Simulation summary

actinium nitride (AcN) (space group P6₃mc) was studied in r²SCAN, where its volume equals 25.0 Å³/atom.
Within MACE-MPA-0+D3(BJ) (machine-learned potential), InAl₃As₄ (space group Cc) is found to have a volume of 24.0 Å³/atom.